crystal & system & functional & remark & result \\
\hline
bare Ag(111) surface & ordered monolayer of the thiol C11H25NS (R-SH → RS* + ½ H2, R = 11-aminoundecyl), Γ = 4.63 molecules nm⁻², 1/cell & rev-vdW-DF2 & this kind of calculation missed its lab check; without the metal adatoms that real thiolates bind; such changes were mostly too negative & work function change upon coating -1.07 eV \\
uncoated ZrN(100) substrate & ordered monolayer of the thiol C18H38S (R-SH → RS* + ½ H2, R = octadecyl), Γ = 3.82 molecules nm⁻², 2/cell & optB88-vdW on rev-vdW-DF2 geometries & this kind of calculation missed its lab check; such changes were mostly too negative; noisy by about 0.05 eV & work function change upon coating 0.98 eV \\
bare Au(111) surface & ordered monolayer of the carboxylic acid C12H24O3 (R-COOH → RCOO* + ½ H2, R = 11-hydroxyundecyl), Γ = 5.49 molecules nm⁻², 2/cell & BEEF-vdW on rev-vdW-DF2 geometries & this kind of calculation missed its lab check; such changes were mostly too negative; without the herringbone reconstruction & work function change upon coating -0.82 eV \\
adsorbate-free monoclinic ZrO$_2$(001) surface & ordered monolayer of the sulfonic acid C10H5F17O3S (R-SO3H → RSO3* + H*, R = 1H,1H,2H,2H-perfluorodecyl, H* on a surface anion), Γ = 2.48 molecules nm⁻², 2/cell & rev-vdW-DF2 & this kind of calculation missed its lab check; such changes were mostly too negative; the surface may rebuild to a lower form; includes a rearrangement of the surface & work function change upon coating (vacuum level shift, no band bending) -0.24 eV \\
uncoated TiN(100) substrate & ordered monolayer of the alcohol C12H26O (R-OH → RO* + ½ H2, R = dodecyl), Γ = 3.2 molecules nm⁻², 2/cell & rev-vdW-DF2 & this kind of calculation missed its lab check; such changes were mostly too negative & work function change upon coating 0.08 eV \\
uncoated RuAl(110) substrate & ordered monolayer of the phosphonic acid C11H25O4P (R-PO(OH)2 → RPO3H* + ½ H2, R = 11-hydroxyundecyl), Γ = 3.99 molecules nm⁻², 1/cell & optB88-vdW on rev-vdW-DF2 geometries & this kind of calculation missed its lab check; r2SCAN+rVV10's magnetism here may be an artefact; such changes were mostly too negative; noisy by about 0.05 eV & work function change upon coating -0.78 eV \\
4H-SiC(0001), with one OH on each top Si atom & ordered monolayer of the aminosilane C10H12F5NSi (O-H* + R-SiMe2(NMe2) → O-SiMe2R* + HNMe2, R = pentafluorophenyl), 2.04 molecules per nm², 1 per cell & BEEF-vdW on rev-vdW-DF2 geometries & this kind of calculation missed its lab check; on the hexagonally stacked one of this polytype's two terraces; such changes were mostly too negative; the uncoated slab has two close forms, which differ in work function & work function change upon coating (vacuum level shift, no band bending) 0.76 eV \\
bare tetragonal SrTiO3(001), TiO2-ended & ordered monolayer of the amine C8H19N (R-NH2 → RNH2*, R = octyl), Γ = 4.95 molecules nm⁻², 3/cell & optB88-vdW on rev-vdW-DF2 geometries & this kind of calculation missed its lab check; such changes were mostly too negative & work function change upon coating (vacuum level shift, no band bending) -2.89 eV \\
uncoated AlN(10$\bar{1}$0) substrate & ordered monolayer of the phosphonic acid C6H6F9O3P (R-PO(OH)2 → RPO3H* + H*, R = 1H,1H,2H,2H-perfluorohexyl, H* on a surface anion), Γ = 2.16 molecules nm⁻², 1/cell & optB88-vdW on rev-vdW-DF2 geometries & this kind of calculation missed its lab check; such changes were mostly too negative; protons moved, so the layer isn't quite the equation's product & work function change upon coating (vacuum level shift, no band bending) 1.29 eV \\